Simulation summary

crystal & symmetry & system & functional & remark & result \\
\hline
MgZn2O3 & I-4m2 & at 4 GPa & PET-OMat-S (machine-learned potential) & - & average lattice thermal conductivity at 300 K 34.37 W/mK; κ_L (⊥ c, 300 K) 38.11 W/mK; average κ_L at 300 K (isotopically pure) 37.24 W/mK \\
SrY3Zn2 & P4/mmm & on the lattice of SrCa3Zn2 & r²SCAN & - & electronic density of states near the Fermi level (within about 0.2 eV) 1.302 states/eV per atom; intraband plasma frequency ω_p (isotropic average) 3.074 eV; intraband plasma frequency ω_p (E ∥ ab) 3.249 eV; mean ρ_0 × λ over crystal directions 15.42 10⁻¹⁶ Ω m²; product of resistivity and electron mean free path in the ab plane 13.90 10⁻¹⁶ Ω m²; ρ_0 × λ (∥ c) 19.70 10⁻¹⁶ Ω m² \\
CoBiS & Pmn21 & +2.25% biaxial strain in the (010) plane & WC & - & electronic density of states near the Fermi level (within about 0.2 eV) 0.388 states/eV per atom \\
KInO2 & P63/mmc & - & HSE & doubtful & directionally averaged hole effective mass (harmonic mean) 1.636 m₀ \\
chalcopyrite AgAlSe2 & - & +2% uniaxial strain along [001], other dimensions held & GGA-PBEsol & - & lowest Γ-point phonon frequency excluding acoustic modes (imaginary reported as negative) 30.05 cm⁻¹ \\
YNi2Ge & R-3m & - & r²SCAN & - & basal-plane resistivity due to electron-phonon scattering at 300 K 11.26 μΩ·cm; c-axis electron-phonon resistivity at 300 K 37.39 μΩ·cm; EPC constant λ 0.426; electron MFP at 300 K 6.943 nm \\
K2Li2TiSe4 & C222 & - & GGA-PBEsol & - & calculated energy band gap 1.66 eV \\
Zr2Ti2GeSi & P4mm & +2% biaxial strain in the (001) plane & HISS & - & lowest Γ-point phonon frequency excluding acoustic modes (imaginary reported as negative) 128.6 cm⁻¹ \\
Cr2Mn3Al & P4/mmm & at 10 GPa & r²SCAN & - & electronic density of states near the Fermi level (within about 0.2 eV) 0.488 states/eV per atom \\
FeInF6 & R-3 & - & TASK & not the ground state & net spin moment 0.62 Bohr magnetons per atom \\
RuGe2 & C2/m & at 5 GPa & r²SCAN & - & calculated energy band gap 0.00 eV \\
HfAuZn4 & P6/mmm & - & DFT-LDA & - & calculated energy band gap 0.00 eV \\
Ba2Al3NiGe4 & C222 & - & r²SCAN & doubtful: it relaxed to a cell whose proportions differ from the given one's by over 8% & formation energy -0.45 eV per atom \\
IrRuCu2Al4 & Cmm2 & - & r²SCAN+SOC & - & average volume per atom 13.2 Å^3/atom \\
YAu2Si2 & I4/mmm & - & r²SCAN & - & electronic density of states near the Fermi level (within about 0.2 eV) 0.224 states/eV per atom; intraband plasma frequency ω_p (isotropic average) 4.973 eV; intraband plasma frequency ω_p (E ∥ ab) 5.012 eV; intraband plasma frequency ω_p (E ∥ c) 4.896 eV; mean ρ_0 × λ over crystal directions 17.37 10⁻¹⁶ Ω m²; product of resistivity and electron mean free path in the ab plane 18.31 10⁻¹⁶ Ω m² \\
InGaY2N4 & R3m & - & r²SCAN+rVV10+SOC & - & calculated minimum vertical band gap 1.100 eV \\
InGaB2N4 & I-42m & at 4.5 GPa & GGA-PBEsol & without LO-TO splitting & highest optical phonon frequency at Γ 912 cm⁻¹ \\
TiPd7 & Fm-3m & - & SevenNet-l3i5 (machine-learned potential) & - & longitudinal wave velocity of the polycrystalline aggregate 5.007 km s⁻¹; transverse sound velocity v_t of the polycrystalline aggregate 2.334 km s⁻¹; Debye temperature from elastic constants 314.7 K \\
BaMg6Al2 & P4/mmm & - & PET-MAD-S 1.6 (machine-learned potential) & - & formation energy -0.09 eV per atom \\
ScGe & Cmcm & - & LDA (VWN) & - & electronic density of states near the Fermi level (within about 0.2 eV) 0.528 states/eV per atom; avg. Fermi velocity v_F 4.286 10⁵ m/s \\
Nb8AsP7 & Cmm2 & +1.6% biaxial strain in the (010) plane & MS0 & - & average volume per atom 16.3 Å^3/atom \\
Hf4N & Pm-3m & -2.25% uniaxial strain along [001] & HSE03 & - & calculated energy band gap 0.00 eV \\
HfScTa4 & F-43m & - & PET-OMat-S (machine-learned potential) & - & formation energy 0.16 eV per atom \\
RbHgScF6 & P312 & -2.4% uniaxial strain along [11-20] & SOGGA11-X & - & calculated minimum vertical band gap 7.731 eV \\
Ag2TeI4 & I4/m & -0.8% biaxial strain in the (100) plane & HSE & - & lattice constant c 7.805 Å; crystallographic density D_x 5.161 g/cm³; mean nearest-neighbor separation 2.889 Å; shortest Ag–X distance (X in the first shell) 2.875 Å; longest Ag–X distance (X = first-shell neighbor) 2.877 Å; out-of-plane strain normal to (100) -0.034 % \\
AuCuHgSiS4 & I-4 & - & PBEsol+D3 & - & average volume per atom 19.6 Å^3/atom \\
CsKZn2P2 & P-3m1 & - & PET-OMat-S (machine-learned potential) & - & polycrystalline shear modulus in the Voigt-Reuss-Hill approximation 22.97 GPa; isotropic Young's modulus in the Voigt–Reuss–Hill (VRH) scheme 56.57 GPa; stiffness matrix element C11 100.2 GPa; stiffness matrix element C12 28.01 GPa; stiffness matrix element C13 9.57 GPa; stiffness matrix element C33 48.12 GPa \\
Ga3Al3B2As8 & R3m & - & GGA-PBEsol & - & stiffness matrix element C44 40.66 GPa; Poisson's ratio ν_H in the Hill approximation 0.255; empirically estimated Vickers hardness 7.016 GPa; longitudinal wave velocity of the polycrystalline aggregate 5.521 km s⁻¹; transverse sound velocity v_t of the polycrystalline aggregate 3.168 km s⁻¹; Debye temperature from elastic constants 383.3 K \\
Ti3AuAl2 & P4/mmm & - & HSE & - & average volume per atom 16.2 Å^3/atom \\
Hf5Cu & P4/mmm & - & DFT-LDA & - & electronic density of states near the Fermi level (within about 0.2 eV) 1.150 states/eV per atom \\
AlInGaBSb4 & Pm & - & rev-vdW-DF2 & doubtful: it includes the strain energy of another functional's geometry & formation energy 0.12 eV per atom \\
MoRh2Zn & P4/mmm & - & HSE12+SOC & - & calculated energy band gap 0.00 eV \\